Calculated properties

Compound	Method	Voigt–Reuss–Hill shear modulus [GPa]	Young's modulus (Voigt–Reuss–Hill average) [GPa]	Elastic stiffness c11 [GPa]	Elastic stiffness c12 [GPa]	Elastic stiffness c44 [GPa]	Poisson's ratio (Hill)
rock-salt InN	MACE-MPA-0 (machine-learned potential)	94.10	238.5	275.3	118.7	106.4	0.267